When Zn substituting for Si in YCuSi (P63/mmc) (1 in 8) is calculated with DFT-PBEsol, the density of electronic states g(E) within roughly 0.4 eV on either side of the Fermi level is 0.499 states/eV per atom.

We ran DFT-PBEsol on NiIn3 (No. 136) (remark: doubtful: the average over energy may be far from the value at the Fermi level itself, and can even change the other way) and found that its density of electronic states g(E) within roughly 0.4 eV on either side of the Fermi level is 0.478 states/eV per atom.

We ran DFT (r2SCAN) on CuInGe2O6 (No. 146) and found that its density of electronic states g(E) within roughly 0.4 eV on either side of the Fermi level is 0.666 states/eV per atom.

We ran r2SCAN+SOC on an atomically thin sheet of PtTa2Se6 and found that its density of electronic states g(E) within roughly 0.4 eV on either side of the Fermi level is 0.162 states/eV per atom.

We ran r2SCAN+SOC on Ti3Pt2PdZn2Al (Amm2) and found that its density of electronic states g(E) within roughly 0.4 eV on either side of the Fermi level is 0.612 states/eV per atom.

When MgTi2O4 (No. 160) is calculated with hybrid DFT (HSE06) (remark: doubtful: the cell's symmetry or starting geometry may have kept it from a lower structure), the density of electronic states g(E) within roughly 0.4 eV on either side of the Fermi level is 0.279 states/eV per atom.

We ran DFT (r2SCAN) on a substitutional Co impurity at the Al site in NbRu2Al (No. 225) (1 in 8) and found that its density of electronic states g(E) within roughly 0.4 eV on either side of the Fermi level is 0.276 states/eV per atom, its spin polarization around the Fermi energy is 0.19 %, its total spin moment per cell is 2.704 μ_B and its max. atomic spin moment ms is 2.244 μ_B.

When CoPdZn6 (No. 123) is calculated with DFT-PBEsol, the density of electronic states g(E) within roughly 0.4 eV on either side of the Fermi level is 0.511 states/eV per atom.

When HfTa2Si2 (P4/mbm) is calculated with MS2, the density of electronic states g(E) within roughly 0.4 eV on either side of the Fermi level is 0.293 states/eV per atom.

When TaNb3C2N2 (No. 187) is calculated with r2SCAN+SOC, the density of electronic states g(E) within roughly 0.4 eV on either side of the Fermi level is 0.367 states/eV per atom.

We ran DFT-PBEsol on LiCa2RuO6 (No. 14) and found that its density of electronic states g(E) within roughly 0.4 eV on either side of the Fermi level is 0.455 states/eV per atom, its spin polarization around the Fermi energy is 34.53 % and its max. atomic spin moment ms is 0.475 μ_B.

When Ba2Ag3HgGa6 (P-6m2) is calculated with DFT (r2SCAN), the density of electronic states g(E) within roughly 0.4 eV on either side of the Fermi level is 0.352 states/eV per atom, the GH is 25.81 GPa, the E_Hill is 67.51 GPa, the maximum zone-centre vibrational frequency of the computational cell is 189.3 cm^-1, the ν_VRH is 0.308 and the longitudinal sound speed in the polycrystalline material is 3.485 km/s.

When Ge substituting for Al in TiCuAl4 (I4/mmm) (25% Ge) is calculated with MS2, the density of electronic states g(E) within roughly 0.4 eV on either side of the Fermi level is 0.471 states/eV per atom.

We ran hybrid DFT (HSE06) on a substitutional Zn impurity at the vanadium site (12-fold site) in V3B2 (No. 127) (1 in 18) and found that its density of electronic states g(E) within roughly 0.4 eV on either side of the Fermi level is 0.267 states/eV per atom.

When Cd substituting for Sn in Ni2SnAs (Pmmn) (1 in 8) is calculated with N12, the density of electronic states g(E) within roughly 0.4 eV on either side of the Fermi level is 0.502 states/eV per atom.

When a neutral Pt-on-Zr antisite in Zr3Ti2Pt3 (P63/mcm) (32-atom cell) is calculated with r2SCAN+D3(BJ)-ATM, the density of electronic states g(E) within roughly 0.4 eV on either side of the Fermi level is 0.900 states/eV per atom.

We ran hybrid DFT (HSE06) on N substituting for O in RuO2 (Pa-3) (1 in 32) and found that its density of electronic states g(E) within roughly 0.4 eV on either side of the Fermi level is 0.310 states/eV per atom.

When a substitutional Au impurity at the Pt site (site 1 of 4) in Pt2Ag (No. 143) (1 in 24) is calculated with DFT-PBEsol, the density of electronic states g(E) within roughly 0.4 eV on either side of the Fermi level is 0.852 states/eV per atom.

We ran DFT-PBEsol on a neutral interstitial B atom in Zr4CuC2 (No. 63) (28-atom cell) and found that its density of electronic states g(E) within roughly 0.4 eV on either side of the Fermi level is 0.600 states/eV per atom.

When Ti5GaSi2 (No. 140) is calculated with DFT-PBEsol, the density of electronic states g(E) within roughly 0.4 eV on either side of the Fermi level is 1.081 states/eV per atom.

When Ba2Ag4Zn3Ga (C222) is calculated with DFT (r2SCAN), the density of electronic states g(E) within roughly 0.4 eV on either side of the Fermi level is 0.489 states/eV per atom.

We ran SCAN+rVV10 on neutral Ti on the Pd site in TiPdZnAl (No. 216) (32-atom cell) and found that its density of electronic states g(E) within roughly 0.4 eV on either side of the Fermi level is 0.447 states/eV per atom.

When a neutral interstitial H atom in Mg12RhIn3 (No. 123) (32-atom cell) is calculated with DFT-PBEsol, the density of electronic states g(E) within roughly 0.4 eV on either side of the Fermi level is 0.417 states/eV per atom.

When a substitutional vanadium impurity at the Nb site in NbWSi3C5 (No. 156) (1 in 4) is calculated with BLYP, the density of electronic states g(E) within roughly 0.4 eV on either side of the Fermi level is 0.323 states/eV per atom.